Task: estimate the PBEsol ΔSCF on r²SCAN+rVV10 geometries result for an As atom (bonded to 3 H, and to Ga of the surface) of intact adsorbed AsH3 on bare In0.5Ga0.5As (110) substrate (0.69 nm⁻² coverage) (remark: its lab check passed, but had no case like this; the alloy is an ordered stand-in).
Answer: As 3d5/2 chemical shift referenced to the substrate's own As 3d5/2 line 2.26 eV

Q: What does HSE06 ΔSCF on r²SCAN+rVV10 geometries give for an As atom (bonded to 3 H, and to Ge of the surface) of intact adsorbed AsH3 on bare Ge(100), with buckled dimers (p(2×2)) (coverage 0.78 per nm²) (remark: not checked against measurements; at best metastable, as a reacted form is lower)?
A: The As 3d5/2 binding energy shift relative to As bonded to 3 H in gas-phase AsH3 is -0.67 eV.

Q: What does PBEsol ΔSCF on r²SCAN+rVV10 geometries give for a surface As atom (bonded to 3 Ga, and to W of the adsorbate; 0.2 Å below the adsorbate-free surface's top heavy atom) beside intact adsorbed WF6 on bare GaAs (110) substrate (0.74 nm⁻² coverage) (remark: its lab check passed, but had no case like this)?
A: The As 3d5/2 chemical shift referenced to the substrate's own As 3d5/2 line is 0.19 eV.